Computed values

PBEsol on HSE06 geometries predicts that Sc incorporated on the Ga sublattice complexed with Fe incorporated on the Ga sublattice in hexagonal gallium nitride (charge +1, spin 2, about C1 symmetry, nucleus: Sc with 4 N at 2.04 to 2.13 Å, part of the defect, 3.2 Å from the atom with the most spin) (remark: transition-metal guests' couplings missed their lab check) has a scandium-45 isotropic hyperfine constant of 5.59 MHz and a ⁴⁵Sc dipolar hyperfine coupling constant T (A∥ = a_iso + 2T) of 0.73 MHz.

HSE06 predicts that Sc incorporated on the Hf sublattice complexed with Nb incorporated on the Hf sublattice in monoclinic hafnium oxide (charge +1, spin 1/2, about C1 symmetry, nucleus: Sc with 7 O at 2.12 to 2.28 Å, part of the defect, 2.19 Å from the atom with the most spin) (remark: transition-metal guests' couplings missed their lab check) has a scandium-45 isotropic hyperfine constant of -12.1 MHz and a ⁴⁵Sc dipolar hyperfine coupling constant T (A∥ = a_iso + 2T) of 0.47 MHz.